[r2SCAN meta-GGA] amorphous indium zinc oxide with an atomic In:Zn ratio of 1:2, O atom (bonded to 2 In and 2 Zn; 2.46 Å from the defect) at an O vacancy (charge +2; the missing O was bonded to 2 In and 2 Zn; nearest metals Zn at 1.7 Å, In at 2.2 Å, In at 2.3 Å, Zn at 2.9 Å and Zn at 3.2 Å) (remark: not checked against measurements; a learned potential made the glass; without the cell's charged background, about 0.2 eV higher per unit of positive charge; with the core hole its sign may differ): initial-state O 1s core-level binding energy shift relative to the O average in the defect-free film = 0.36 eV, initial-state oxygen 1s core-electron binding energy minus that of the same atom without the defect = 0.17 eV
[r2SCAN meta-GGA] amorphous In-Ga-Zn-O (In:Ga:Zn = 4:1:1), O atom (bonded to 2 In and 1 Zn; 3.34 Å from the defect) at an O vacancy (charge +2; the missing O was bonded to 2 In and 1 Zn; nearest metals In at 2.3 Å, Zn at 2.4 Å, In at 2.6 Å, Zn at 2.9 Å and In at 3.1 Å) (remark: not checked against measurements; a learned potential made the glass; without the cell's charged background, about 0.2 eV higher per unit of positive charge; with the core hole its sign may differ): initial-state O 1s core-level binding energy shift relative to the O average in the defect-free film = 0.28 eV, initial-state oxygen 1s core-electron binding energy minus that of the same atom without the defect = 0.30 eV
[r2SCAN meta-GGA] non-crystalline InGaZnO4, O atom (bonded to 2 In, 1 Ga and 1 Zn; 3.78 Å from the defect) at an O vacancy holding one H (charge -1; as H on metal; the missing O was bonded to 1 In, 2 Ga and 1 Zn; nearest metals Ga at 1.5 Å, Zn at 1.7 Å, In at 2.4 Å, Ga at 2.5 Å and Ga at 2.9 Å) (remark: not checked against measurements; a learned potential made the glass; it may ionize in a larger cell; metals trap two of the electrons, and in HSE06 such forms are almost never as stable as charge +1; without the cell's charged background, about 0.2 eV higher per unit of positive charge; with the core hole its sign may differ): initial-state O 1s core-level binding energy shift relative to the O average in the defect-free film = 0.10 eV, initial-state oxygen 1s core-electron binding energy minus that of the same atom without the defect = -0.03 eV
[r2SCAN meta-GGA] amorphous In-Ga-Zn-O (In:Ga:Zn = 2:1:3), O atom (bonded to 1 In, 1 Ga and 2 Zn; to 1 Ga and 3 Zn without the defect; 3.75 Å from the defect) at an O vacancy (charge +2; the missing O was bonded to 2 In and 1 Zn; nearest metals Zn at 2.1 Å, In at 2.4 Å, In at 2.8 Å, Zn at 3.1 Å and Zn at 3.1 Å) (remark: not checked against measurements; a learned potential made the glass; includes a lasting rearrangement of the glass; without the cell's charged background, about 0.2 eV higher per unit of positive charge; with the core hole its sign may differ): initial-state O 1s core-level binding energy shift relative to the O average in the defect-free film = -0.09 eV, initial-state oxygen 1s core-electron binding energy minus that of the same atom without the defect = -0.05 eV
[r2SCAN meta-GGA] amorphous indium zinc oxide with an atomic In:Zn ratio of 5:1, O atom (neighbours Zn at 2.03 Å (which has 4 O), In at 2.12 Å (5 O), In at 2.20 Å (6 O), In at 2.38 Å (5 O); 3.1 Å from the defect) at an O vacancy holding one H (charge +1; as H on metal; the missing O was bonded to 3 In; nearest metals In at 1.9 Å, In at 2.0 Å, In at 2.1 Å, In at 3.6 Å and In at 3.7 Å) (remark: not checked against measurements; a learned potential made the glass; without the cell's charged background, about 0.2 eV higher per unit of positive charge; with the core hole its sign may differ): initial-state O 1s core-level binding energy shift relative to the O average in the defect-free film = 0.31 eV, initial-state oxygen 1s core-electron binding energy minus that of the same atom without the defect = 0.34 eV
[r2SCAN meta-GGA] amorphous In-Ga-Zn-O (In:Ga:Zn = 1:2:1), O atom (bonded to 1 In and 3 Ga; to 1 In and 2 Ga without the defect; 2.59 Å from the defect) at an O vacancy with one H 3.9 Å away (charge -1; as H on metal; the missing O was bonded to 1 In and 2 Ga; the metals nearest to the vacant site are In at 1.4 Å, Ga at 1.7 Å, Zn at 2.2 Å, Ga at 2.8 Å and Zn at 3.6 Å) (remark: not checked against measurements; a learned potential made the glass; metals trap two of the electrons, and in HSE06 such forms are almost never as stable as charge +1; without the cell's charged background, about 0.2 eV higher per unit of positive charge; with the core hole its sign may differ): initial-state O 1s core-level binding energy shift relative to the O average in the defect-free film = -0.26 eV, initial-state oxygen 1s core-electron binding energy minus that of the same atom without the defect = 0.22 eV
[r2SCAN meta-GGA] amorphous indium gallium oxide with an atomic In:Ga ratio of 2:1, O atom (bonded to 3 In; 3.63 Å from the defect) at interstitial H (charge -1; as a hydroxyl; nearest metals In at 2.5 Å, Ga at 2.6 Å, In at 2.6 Å, In at 2.7 Å and In at 3.3 Å) (remark: not checked against measurements; a learned potential made the glass; metals trap two of the electrons, and in HSE06 such forms are almost never as stable as charge +1; without the cell's charged background, about 0.2 eV higher per unit of positive charge; with the core hole its sign may differ): initial-state O 1s core-level binding energy shift relative to the O average in the defect-free film = -0.56 eV, initial-state oxygen 1s core-electron binding energy minus that of the same atom without the defect = 0.16 eV
[r2SCAN meta-GGA] amorphous In-Ga-Zn oxide (In:Ga:Zn = 2:3:1), O atom (bonded to 2 Ga and 1 Zn; 3.13 Å from the defect) at interstitial H (charge -1; as a hydroxyl; nearest metals Zn at 2.3 Å, Ga at 2.5 Å, In at 2.7 Å, In at 3.0 Å and Ga at 3.1 Å) (remark: not checked against measurements; a learned potential made the glass; it may ionize in a larger cell; metals trap two of the electrons, and in HSE06 such forms are almost never as stable as charge +1; includes a lasting rearrangement of the glass; without the cell's charged background, about 0.2 eV higher per unit of positive charge; with the core hole its sign may differ): initial-state O 1s core-level binding energy shift relative to the O average in the defect-free film = -0.23 eV, initial-state oxygen 1s core-electron binding energy minus that of the same atom without the defect = -0.06 eV
[r2SCAN meta-GGA] amorphous gallium zinc oxide with an atomic Ga:Zn ratio of 1:5, O atom (bonded to 4 Zn; 3.25 Å from the defect) at an O vacancy holding one H (charge -1; as H on metal; the missing O was bonded to 4 Zn; nearest metals Zn at 1.9 Å, Zn at 2.0 Å, Zn at 2.1 Å, Zn at 2.2 Å and Zn at 3.4 Å) (remark: not checked against measurements; a learned potential made the glass; it may ionize in a larger cell; metals trap two of the electrons, and in HSE06 such forms are almost never as stable as charge +1; without the cell's charged background, about 0.2 eV higher per unit of positive charge; with the core hole its sign may differ): initial-state O 1s core-level binding energy shift relative to the O average in the defect-free film = 0.06 eV, initial-state oxygen 1s core-electron binding energy minus that of the same atom without the defect = -0.07 eV
[r2SCAN meta-GGA] non-crystalline Ga2O3, O atom (bonded to 3 Ga; 3.81 Å from the defect) at an O vacancy (charge +2; the missing O was bonded to 3 Ga; nearest metals Ga at 1.6 Å, Ga at 2.0 Å, Ga at 2.1 Å, Ga at 3.6 Å and Ga at 3.6 Å) (remark: not checked against measurements; a learned potential made the glass; includes a lasting rearrangement of the glass; without the cell's charged background, about 0.2 eV higher per unit of positive charge; with the core hole its sign may differ): initial-state O 1s core-level binding energy shift relative to the O average in the defect-free film = 0.41 eV, initial-state oxygen 1s core-electron binding energy minus that of the same atom without the defect = 0.65 eV
[r2SCAN meta-GGA] amorphous gallium zinc oxide with an atomic Ga:Zn ratio of 2:1, O atom (bonded to 2 Ga and 1 Zn; 3.77 Å from the defect) at interstitial H (charge -1; as a hydroxyl; nearest metals Ga at 2.5 Å, Zn at 2.5 Å, Zn at 2.5 Å, Ga at 3.0 Å and Ga at 3.0 Å) (remark: not checked against measurements; a learned potential made the glass; metals trap two of the electrons; includes a lasting rearrangement of the glass; without the cell's charged background, about 0.2 eV higher per unit of positive charge; with the core hole its sign may differ): initial-state O 1s core-level binding energy shift relative to the O average in the defect-free film = -0.12 eV, initial-state oxygen 1s core-electron binding energy minus that of the same atom without the defect = 0.06 eV
[r2SCAN meta-GGA] amorphous indium zinc oxide with an atomic In:Zn ratio of 2:1, O atom (bonded to 3 In and 1 Zn; 3.60 Å from the defect) at interstitial H (charge +1; as a hydroxyl; nearest metals Zn at 2.5 Å, In at 2.6 Å, In at 2.7 Å, In at 3.1 Å and Zn at 3.1 Å) (remark: not checked against measurements; a learned potential made the glass; includes a lasting rearrangement of the glass; without the cell's charged background, about 0.2 eV higher per unit of positive charge; with the core hole its sign may differ): initial-state O 1s core-level binding energy shift relative to the O average in the defect-free film = -0.16 eV, initial-state oxygen 1s core-electron binding energy minus that of the same atom without the defect = 0.09 eV